First-principles data

HSE predicts that the complex formed by germanium-site aluminum and an oxygen-site vacancy in α-quartz germanium(IV) oxide (charge 0, spin 1/2, about C1 symmetry, nucleus: Ge with 4 O at 1.73 to 1.75 Å, 3.17 Å from the atom with the most spin) (remark: the isotropic part lacks core polarization) has a principal ⁷³Ge hyperfine value (smallest in size) of -22.5 MHz, a principal ⁷³Ge hyperfine value (middle in size) of -22.6 MHz and a principal ⁷³Ge hyperfine value (largest in size) of -25.9 MHz.

HSE predicts that a substitutional cadmium impurity in α-germanium (at the measured lattice, charge 0, spin 1, about C3v symmetry, nucleus: Ge with 3 Ge at 2.43 Å and 1 Cd at 2.51 Å, 4.17 Å from the atom with the most spin) (remark: probably depends on the cell's size; sensitive to the k-mesh; rough, as it's sensitive to the k-mesh; the isotropic part lacks core polarization) has a principal ⁷³Ge hyperfine value (smallest in size) of 4.01 MHz, a principal ⁷³Ge hyperfine value (middle in size) of 4.01 MHz and a principal ⁷³Ge hyperfine value (largest in size) of 4.56 MHz.